Computed values

formula, symmetry, case, functional, result
trigonal InSiSe3, P-31m, -, r2SCAN+rVV10, monolayer EA 4.27 eV; monolayer thickness t (top to bottom atomic plane) 3.54 angstrom; layer strain upon isolation from the bulk 0.0 %; stacking period per layer in the parent crystal 6.79 angstrom; shortest distance between atoms in adjacent layers 3.89 angstrom
rhombohedral AlTe (aluminum monotelluride), R3m, -, r2SCAN+rVV10, monolayer EA 3.49 eV; monolayer thickness t (top to bottom atomic plane) 5.09 angstrom; layer strain upon isolation from the bulk 0.0 %; stacking period per layer in the parent crystal 8.67 angstrom; shortest distance between atoms in adjacent layers 4.29 angstrom
monoclinic PtSnO4, C2/m, -, r2SCAN+rVV10, monolayer EA 5.19 eV; monolayer thickness t (top to bottom atomic plane) 1.97 angstrom; stacking period per layer in the parent crystal 4.15 angstrom; shortest distance between atoms in adjacent layers 2.88 angstrom
triclinic C32H28Co3N6O10, P-1, -, r2SCAN+rVV10, monolayer EA 2.28 eV; net magnetisation M of the isolated layer 3 μB per formula unit; monolayer thickness t (top to bottom atomic plane) 10.13 angstrom; stacking period per layer in the parent crystal 10.13 angstrom; shortest distance between atoms in adjacent layers 1.73 angstrom
SnTeS4, C2/m, -, r2SCAN+rVV10, monolayer EA 5.11 eV; monolayer thickness t (top to bottom atomic plane) 3.05 angstrom; stacking period per layer in the parent crystal 5.96 angstrom; shortest distance between atoms in adjacent layers 3.65 angstrom
CdSb2F8, C2/m, -, r2SCAN+rVV10, monolayer EA 2.04 eV; monolayer thickness t (top to bottom atomic plane) 3.36 angstrom; stacking period per layer in the parent crystal 4.91 angstrom; shortest distance between atoms in adjacent layers 2.81 angstrom
hexagonal TaSe2 (tantalum diselenide), P63/mmc, layer: kind 2 of 2, r2SCAN+rVV10, monolayer EA 5.38 eV; monolayer thickness t (top to bottom atomic plane) 3.35 angstrom; stacking period per layer in the parent crystal 6.34 angstrom; shortest distance between atoms in adjacent layers 3.64 angstrom
trigonal Ba2PoI2, P-3m1, -, r2SCAN+rVV10, monolayer EA 3.38 eV; monolayer thickness t (top to bottom atomic plane) 7.76 angstrom; layer strain upon isolation from the bulk -1.7 %; stacking period per layer in the parent crystal 10.42 angstrom; shortest distance between atoms in adjacent layers 4.19 angstrom
Au(SeO3)Cl, P-1, -, r2SCAN+rVV10, monolayer EA 5.44 eV; monolayer thickness t (top to bottom atomic plane) 3.41 angstrom; stacking period per layer in the parent crystal 4.16 angstrom; shortest distance between atoms in adjacent layers 2.78 angstrom
orthorhombic GeTe (germanium monotelluride), Pnma, -, r2SCAN+rVV10, monolayer EA 3.34 eV; monolayer thickness t (top to bottom atomic plane) 2.93 angstrom; stacking period per layer in the parent crystal 5.91 angstrom; shortest distance between atoms in adjacent layers 3.74 angstrom
monoclinic Pb2HgO2I2, C2/m, -, r2SCAN+rVV10, monolayer EA 3.42 eV; monolayer thickness t (top to bottom atomic plane) 5.03 angstrom; stacking period per layer in the parent crystal 7.23 angstrom; shortest distance between atoms in adjacent layers 3.85 angstrom
C12H12Eu2O16, P-1, -, r2SCAN+rVV10, monolayer EA 5.94 eV; net magnetisation M of the isolated layer 6 μB per formula unit; monolayer thickness t (top to bottom atomic plane) 10.93 angstrom; stacking period per layer in the parent crystal 7.81 angstrom; shortest distance between atoms in adjacent layers 1.70 angstrom
monoclinic In2Sn2Se5, C2/m, -, r2SCAN+rVV10, monolayer EA 4.52 eV; monolayer thickness t (top to bottom atomic plane) 6.75 angstrom; stacking period per layer in the parent crystal 9.19 angstrom; shortest distance between atoms in adjacent layers 3.44 angstrom
triclinic CuSb2F12 (copper(II) hexafluoroantimonate), P-1, -, r2SCAN+rVV10, monolayer EA 8.13 eV; monolayer thickness t (top to bottom atomic plane) 7.39 angstrom; stacking period per layer in the parent crystal 8.18 angstrom; shortest distance between atoms in adjacent layers 2.83 angstrom
Gd(OH)2I, P21/m, -, r2SCAN+rVV10, monolayer EA 3.49 eV; monolayer thickness t (top to bottom atomic plane) 6.17 angstrom; stacking period per layer in the parent crystal 7.02 angstrom; shortest distance between atoms in adjacent layers 2.85 angstrom
GaTe, C2/m, -, r2SCAN+rVV10, monolayer EA 3.90 eV; monolayer thickness t (top to bottom atomic plane) 3.57 angstrom; stacking period per layer in the parent crystal 6.33 angstrom; shortest distance between atoms in adjacent layers 4.08 angstrom
triclinic BiTiAsO5, P-1, -, r2SCAN+rVV10, monolayer EA 3.07 eV; monolayer thickness t (top to bottom atomic plane) 4.76 angstrom; stacking period per layer in the parent crystal 6.91 angstrom; shortest distance between atoms in adjacent layers 2.89 angstrom
rhombohedral ReCl3 (rhenium(III) chloride), R-3m, -, r2SCAN+rVV10, monolayer EA 5.50 eV; monolayer thickness t (top to bottom atomic plane) 6.86 angstrom; layer strain upon isolation from the bulk -0.5 %; stacking period per layer in the parent crystal 6.77 angstrom; shortest distance between atoms in adjacent layers 3.51 angstrom
trigonal Ge2Sb2Te5 (GST-225), P-3m1, -, r2SCAN+rVV10, monolayer EA 4.70 eV; monolayer thickness t (top to bottom atomic plane) 14.76 angstrom; layer strain upon isolation from the bulk -0.5 %; stacking period per layer in the parent crystal 17.71 angstrom; shortest distance between atoms in adjacent layers 3.91 angstrom
monoclinic Ta2VS6, Cm, -, r2SCAN+rVV10, monolayer EA 5.84 eV; monolayer thickness t (top to bottom atomic plane) 3.07 angstrom; layer strain upon isolation from the bulk 0.0 %; stacking period per layer in the parent crystal 6.13 angstrom; shortest distance between atoms in adjacent layers 3.58 angstrom
triclinic TlHg2PuBr8, P-1, -, r2SCAN+rVV10, monolayer EA 4.72 eV; net magnetisation M of the isolated layer 5 μB per formula unit; monolayer thickness t (top to bottom atomic plane) 4.37 angstrom; stacking period per layer in the parent crystal 6.24 angstrom; shortest distance between atoms in adjacent layers 3.14 angstrom
triclinic TaS2Br2, P-1, -, r2SCAN+rVV10, monolayer EA 3.76 eV; monolayer thickness t (top to bottom atomic plane) 4.07 angstrom; layer strain upon isolation from the bulk 0.0 %; stacking period per layer in the parent crystal 6.54 angstrom; shortest distance between atoms in adjacent layers 3.62 angstrom
monoclinic SiTe2 (silicon ditelluride), P21/c, -, r2SCAN+rVV10, monolayer EA 3.68 eV; monolayer thickness t (top to bottom atomic plane) 6.50 angstrom; stacking period per layer in the parent crystal 6.56 angstrom; shortest distance between atoms in adjacent layers 3.74 angstrom
monoclinic SbAsO4, P21/m, -, r2SCAN+rVV10, monolayer EA 2.59 eV; monolayer thickness t (top to bottom atomic plane) 3.28 angstrom; stacking period per layer in the parent crystal 5.29 angstrom; shortest distance between atoms in adjacent layers 2.89 angstrom
trigonal BiCuP2Se6, P-31c, -, r2SCAN+rVV10, monolayer EA 4.07 eV; monolayer thickness t (top to bottom atomic plane) 3.45 angstrom; layer strain upon isolation from the bulk 0.0 %; stacking period per layer in the parent crystal 6.65 angstrom; shortest distance between atoms in adjacent layers 3.80 angstrom
monoclinic Pt(SO4)2 (platinum(IV) sulfate), P21/c, -, r2SCAN+rVV10, monolayer EA 9.00 eV; net magnetisation M of the isolated layer 1 μB per formula unit; monolayer thickness t (top to bottom atomic plane) 6.21 angstrom; stacking period per layer in the parent crystal 7.81 angstrom; shortest distance between atoms in adjacent layers 2.89 angstrom
CaPb3Br8, R-3m, -, r2SCAN+rVV10, monolayer EA 3.76 eV; monolayer thickness t (top to bottom atomic plane) 3.40 angstrom; layer strain upon isolation from the bulk -0.8 %; stacking period per layer in the parent crystal 6.21 angstrom; shortest distance between atoms in adjacent layers 3.83 angstrom
C6H10N8O12Sr, C2/c, -, r2SCAN+rVV10, monolayer EA 5.47 eV; monolayer thickness t (top to bottom atomic plane) 9.90 angstrom; stacking period per layer in the parent crystal 6.98 angstrom; shortest distance between atoms in adjacent layers 1.86 angstrom
monoclinic In2UI4Cl2, C2/m, -, r2SCAN+rVV10, monolayer EA 4.60 eV; net magnetisation M of the isolated layer 2 μB per formula unit; monolayer thickness t (top to bottom atomic plane) 3.78 angstrom; stacking period per layer in the parent crystal 6.32 angstrom; shortest distance between atoms in adjacent layers 3.44 angstrom
orthorhombic PbO (lead monoxide), Pbcm, -, r2SCAN+rVV10, monolayer EA 1.92 eV; monolayer thickness t (top to bottom atomic plane) 2.72 angstrom; stacking period per layer in the parent crystal 5.93 angstrom; shortest distance between atoms in adjacent layers 3.82 angstrom
monoclinic Sb3AsTe6, P21/m, -, r2SCAN+rVV10, monolayer EA 4.26 eV; monolayer thickness t (top to bottom atomic plane) 11.29 angstrom; stacking period per layer in the parent crystal 12.17 angstrom; shortest distance between atoms in adjacent layers 3.44 angstrom
rhombohedral Sr3Bi2Se6, R-3m, -, r2SCAN+rVV10, monolayer EA 4.96 eV; monolayer thickness t (top to bottom atomic plane) 17.80 angstrom; layer strain upon isolation from the bulk -0.2 %; stacking period per layer in the parent crystal 20.48 angstrom; shortest distance between atoms in adjacent layers 3.68 angstrom